According to GGA-PBEsol, B diffusion along the coincidence interface of Mo(110) with Si-terminated 3C-SiC(111) (surface cell ratio 6:5, misorientation 19.5°, ε1 = 2.3% and ε2 = 0.2% in SiC) (remark: the same calculation in r2SCAN missed its lab check; an idealized interface; some host atoms leave their sites in the lowest form) has an interstitial B Em ∥ [-111] of 1.10 eV and an interstitial B Em ∥ [1-12] of 2.02 eV.
At the GGA-PBEsol level, lattice diffusion of B in Cu (remark: the same calculation in r2SCAN missed its lab check) shows an activation energy for interstitial B migration of 0.98 eV.
According to r²SCAN, B diffusion along the coincidence interface of Rh(111) with Ti-terminated TiN(111) (matched at 16:13 surface cells, rotated by 13.9°, TiN strained by -0.4% and -0.4%) (remark: this method missed its lab check; an idealized interface) has an interstitial B Em ∥ [-101] of 1.93 eV and an interstitial B Em ∥ [1-21] of 1.93 eV.